DFT results

gas-phase reaction Mg(NHMe)2 → Mg(NHMe) + NHMe; r2SCAN-D4//PBE0-D3(BJ) (remark: not checked against measurements); bond dissociation enthalpy at 298 K 279.3 kJ/mol
clean Al(111) surface, C atom (bonded to H, N and C; one of 2 alike) of intact adsorbed pyridine, adsorbed at an areal density of 0.91/nm²; PBEsol ΔSCF on r2SCAN+rVV10 geometries (remark: not checked against measurements); core-level C 1s binding-energy shift (relative to C bonded to H, N and C in gaseous pyridine, after adding the adsorbate-free surface's work function) -1.94 eV
interstitial H atom in the vicinity of the a-HfO2/a-InGa3Zn2O8 interface, within amorphous InGa3Zn2O8, 0.6 Å off interface 2, attached to 1 O in charge state q = +1, to 1 Ga and 1 Hf in charge state q = -1; DFT (r2SCAN) (remark: one site in one model; a metastable level in HSE06; the glass itself may hold the carrier; the same calculation in HSE06 missed its lab check); transition level above valence band of amorphous InGa3Zn2O8 (0/-1) 0.37 eV
Si(100)(2×1)-Cl, one Cl atop each dimer atom, etch step (*Ge)2(*SiCl)SiCl + Cl2(g) → (*Ge)2SiCl2 + *SiCl2 (Cl2 breaking the Si-Si dimer bond; Ge in place of two of the site's Si neighbours), 1.18 nm² supercell; r2SCAN+rVV10 (remark: not checked against measurements); adsorption energy before reaction (negative if bound) -0.18 eV; reaction energy (from the separated reactants to the product) -1.65 eV
Mg on Zn's site with added H near the interface of amorphous Al2O3 on amorphous InGaZn4O7, 2.4 Å into the amorphous InGaZn4O7 from interface 1; DFT (r2SCAN) (remark: one site in one model; this method missed its lab check); O-H bond length (charge state +1) 0.967 Å; harmonic O-H stretch wavenumber (charge state +1) 3727 cm-1; anharmonic O-H stretch wavenumber (charge state +1) 3548 cm-1; harmonic O-D stretch wavenumber (charge state +1) 2713 cm-1; anharmonic O-D stretch wavenumber (charge state +1) 2618 cm-1
the reaction Al(C2H5)2(Cp)* → Al(C2H5)(Cp)* + C2H5* on Al/Ni-terminated NiAl(110); harmonic transition-state theory on optB88-vdW//rev-vdW-DF2 (remark: the same calculation in rev-vdW-DF2 missed its lab check on barriers); log10 of the forward rate constant in s⁻¹ (200 °C) 11.5; log10 of the forward rate constant in s⁻¹ (300 °C) 11.8; log10 of the forward rate constant in s⁻¹ (400 °C) 12.0; log10 of the backward rate constant in s⁻¹ (300 °C, per site at unit coverages) 9.4; log10 of the reaction probability per collision from the gas (300 °C) 0.0
the reaction CH3N(CH2)CHCHN(CH2)CH3* → CH3N(CH2)CHCN(CH2)CH3* + H* on Ni-terminated δ-Ni2Si(100) (axes b < a < c); rev-vdW-DF2; C-H distance in the transition state (breaking bond) 1.75 Å; magnitude of the transition state's imaginary frequency (rigid slab) 674 cm-1; net Bader charge on the adsorbate in the transition state -0.26 e; zero-point correction to the forward barrier -0.19 eV
gaseous MoF2(OH)⁺, triplet, cation of: difluoro(hydroxo)molybdenum; ωB97X-D3(BJ); Hirshfeld charge on the Mo atom 1.23 e; least positive Hirshfeld charge on one F atom -0.15 e; most positive Hirshfeld charge on one F atom -0.14 e; Hirshfeld charge on the hydroxo ligand 0.07 e; Hirshfeld spin population on the Mo atom 1.84; lowest Hirshfeld spin population on one F atom 0.07
SiHBr(ads) → SiH(ads) + Br(ads) on hexagonal MoSi2(10-11) (Si termination); RPBE//rev-vdW-DF2; activation barrier from the adsorbed reactant 0.40 eV
α-cristobalite SiO2(101) surface with 4.9 single silanol groups per nm², band of the torsion of OH bonded to Si (2 modes per cell) at the reacting site after the step O-SiH2I* + H2O → O-SiH2(OH)* + HI (earlier: SiH2I2 binds at O-H and loses I as HI), 1.6 nm² surface cell; rev-vdW-DF2 (remark: such values missed their lab check in r2SCAN+rVV10; the product may have lower forms; less sure, as it couples to atoms that were held); harmonic wavenumber (intensity-weighted mean) 614 cm-1
low-density amorphous InGaZnO4 (4.75 g/cm³), O atom (bonded to 2 In and 1 Zn; 3.90 Å from the defect) at an O vacancy (charge 0; the missing O was bonded to 2 In and 1 Ga; nearest metals In at 1.7 Å, Ga at 1.7 Å, In at 1.8 Å, Zn at 3.4 Å and In at 3.8 Å); DFT (r2SCAN) (remark: not checked against measurements; a learned potential made the glass; with the core hole its sign may differ); initial-state O 1s binding-energy shift (relative to its element's mean in the defect-free film) -0.70 eV; initial-state O 1s binding-energy shift (relative to the same atom without the defect) -0.11 eV
gas-phase DI channel e⁻ + BrF3 → 2e⁻ + BrF2⁺ + F; PBE0-D3(BJ)//ωB97X-D3(BJ) (remark: not checked against measurements); thermochemical threshold energy at 0 K 12.89 eV
TiN(100) (clean surface), surface Ti atom (bonded to 5 N, and to O of the adsorbate; 0.5 Å above the adsorbate-free surface's top heavy atom; one of 3 alike) beside reacted O3 (split into 3 × O (on Ti)), adsorbed at an areal density of 0.86/nm²; r2SCAN ΔSCF on r2SCAN+rVV10 geometries (remark: its lab check passed, but had no case like this; other products may be lower); core-level Ti 2p3/2 binding-energy shift (relative to the substrate's own line) 0.15 eV; initial-state part of the Ti 2p3/2 shift (relative to the substrate's own line) -0.87 eV; final-state (screening) part of the Ti 2p3/2 shift (relative to the substrate's own line) 1.02 eV
amorphous Al2O3 on amorphous InGaZnO4, O atom (bonded to 3 Al at 1.79 to 1.81 Å; 2.8 Å from the defect's centre; 1.5 Å into the amorphous Al2O3 from the interface) at an O vacancy with added N (charge -1; 0.1 Å into the amorphous InGaZnO4 from the interface) in a stack; PBEsol ΔSCF on HSE06 geometries (remark: atoms' shifts narrowly missed their lab check; one small model of the interface; includes a wider rearrangement of the stack; the band offset between the layers probably has the wrong sign); core-level O 1s binding-energy shift (relative to the mean line inside the amorphous InGaZnO4 without the defect) 0.81 eV; initial-state part of the O 1s shift (relative to the mean line inside the amorphous InGaZnO4 without the defect) -0.47 eV; final-state (screening) part of the O 1s shift (relative to the mean line inside the amorphous InGaZnO4 without the defect) 1.28 eV
dissociative electron capture by gaseous WOF2 to give WOF⁻ and atomic fluorine; r2SCAN-D4//ωB97X-D3(BJ) (remark: not checked against measurements; a ground state's spin is unsure); thermochemical threshold energy at 0 K 4.67 eV
otherwise H-passivated Si(001)-2×1 surface, reaction SiH3CH3(g) → SiH2CH3* + H* (dissociative adsorption; SiH2CH3 goes to the Ge atom and H to the Si atom) at the two atoms of one dimer (bare Si and bare Ge), 2.36 nm² supercell; r2SCAN+rVV10 (remark: this method missed its lab check on barriers); activation barrier (from the adsorbed state) 0.30 eV; transition-state energy (relative to the separated reactants) -0.22 eV; reverse barrier 1.96 eV